First-principles data

AuLuS2 (P63/mmc) by HSE06 -> computed bandgap energy 2.50 eV
AlNi2Sc2 (Immm) by r2SCAN -> rigidity modulus 44.1 GPa, Young's modulus (Y) 118 GPa, Poisson's ratio ν 0.33, mass per unit volume 4.87 g cm⁻³, inverse volume compressibility 116 GPa, universal anisotropy index A^U 1.6
Nb4VW5 (P4/mmm) by r2SCAN -> unscreened free-electron (Drude) plasma energy 7.61 eV, smallest principal value of unscreened ħω_p 6.91 eV, ħω of the lowest plasmon 14.53 eV, plasmonic quality factor −ε_1/ε_2 at 633 nm 0.18, solar absorptance of an opaque sample 33 %, visible light transmittance of a 10 nm film 20 %
lithium nickel orthosilicate (Pc) by r2SCAN+U -> avg. Bader vol. (Li) 3.0 Å³, avg. Bader vol. (Ni) 10.9 Å³, avg. Bader vol. (Si) 2.8 Å³, avg. Bader vol. (O) 15.4 Å³
AgF8IrLi2 (Cmmm) by HSE06 -> maximum absolute local magnetic moment on Ag (atomic-sphere integration) 0.57 μB, maximum absolute local magnetic moment on Ir (atomic-sphere integration) 0.55 μB, maximum absolute local magnetic moment on F (atomic-sphere integration) 0.11 μB
Ba4Br2Si3 (P21/c) by r2SCAN+rVV10 -> elastic modulus c11 58.9 GPa, elastic modulus c12 19.1 GPa, elastic modulus c13 22.8 GPa, elastic modulus c22 53.8 GPa, elastic modulus c23 26.2 GPa, elastic modulus c33 61.6 GPa
Rh4AgGa5 (P4/mmm) by r2SCAN -> principal EFG component V_zz at the Ag site 4.04 ×10²¹ V/m², Ag-site field-gradient asymmetry parameter 0.00
CaInNi (Pnma) by r2SCAN -> wavelength of the reflectance dip 610 nm, R_min at the reflectivity dip 55 %
ordered NiTe1.5Se0.5 (C2/m) by r2SCAN+rVV10 -> elastic modulus c44 47.1 GPa, elastic modulus c55 30.6 GPa, elastic modulus c66 16.0 GPa, elastic modulus c15 18.9 GPa, elastic modulus c25 3.0 GPa, elastic modulus c35 28.0 GPa
AgBa2F8 (Immm) by r2SCAN -> n(Ag 4d) per atom summed over filled states 8.9, normalized first moment of the occupied Ag 4d projected density of states about the VBM -2.81 eV, n(Ba 5p) per atom summed over filled states 5.9, normalized first moment of the occupied Ba 5p projected density of states about the VBM -8.26 eV, n(F 2p) per atom summed over filled states 5.6, normalized first moment of the occupied F 2p projected density of states about the VBM -1.36 eV
AsCdInS (R3m) by GW (G0W0 from r2SCAN) -> computed minimum direct energy gap 1.02 eV, quasiparticle residue at the top of the valence band 0.75, quasiparticle weight at the conduction band minimum 0.78, computed E_g (with SOC) 0.91 eV, computed smallest same-k valence-to-conduction gap with SOC 0.91 eV
Fe7O8 (P-1) by r2SCAN+U -> effective mass of electrons 16.00 m0